First-principles data

- InGaZnO<sub>4</sub> quenched into the amorphous state at 270 K ps⁻¹, O atom (bonded to 3 In and 1 Zn; 3.68 Å from the defect) at interstitial H (charge -1; as a hydroxyl; nearest metals Ga at 2.2 Å, In at 2.6 Å, In at 2.6 Å, Zn at 2.9 Å and In at 3.4 Å): DFT (r2SCAN) (remark: not checked against measurements; a learned potential made the glass; it may ionize in a larger cell; metals trap two of the electrons, and in HSE06 such forms are almost never as stable as charge +1; without the cell's charged background, about 0.2 eV higher per unit of positive charge; with the core hole its sign may differ) initial-state O 1s binding-energy shift (relative to its element's mean in the defect-free film) -0.13 eV, initial-state O 1s binding-energy shift (relative to the same atom without the defect) 0.01 eV
- amorphous Al2O3 between TiN(001) electrodes with 5.2 more O per nm², O atom (bonded to 3 Al at 1.77 to 1.90 Å; 2.4 Å from the defect's centre; 4.1 Å into the amorphous Al2O3 from the electrode's outer plane) at an O vacancy (3.8 Å into the amorphous Al2O3 from the electrode's outer plane) in a stack: PBEsol ΔSCF on r²SCAN geometries (remark: atoms' shifts narrowly missed their lab check; one small model of the interface; the stack has a lower, rebuilt form) core-level O 1s binding-energy shift (relative to the same atom without the defect) 0.61 eV, initial-state part of the O 1s shift (relative to the same atom without the defect) 0.80 eV, final-state (screening) part of the O 1s shift (relative to the same atom without the defect) -0.19 eV